PBEsol run on 4H-Ag, under 2.5 GPa pressure finished: intrinsic resistivity at 300 K = 1.7 μΩ cm; vs measured: Ag (Fm-3m) at ambient pressure: resistivity = 1.59 μΩ cm (DC)
PBEsol run on ScSe [P6_3/mmc, hexagonal], in the ScTe lattice finished: intrinsic resistivity at 300 K = 93.3 μΩ cm
PBEsol run on WC-type NbN, biaxially strained by -2% in the (11-20) plane (remark: doubtful) finished: intrinsic resistivity at 300 K = 23.3 μΩ cm; vs measured: unstrained NbN (cubic, Fm-3m): resistivity = 58 μΩ cm
r2SCAN run on Ag3Sb [P-3m1, trigonal] finished: intrinsic resistivity at 300 K = 13.7 μΩ cm; vs measured: Ag3Sb (phase not stated): resistivity = 108 μΩ cm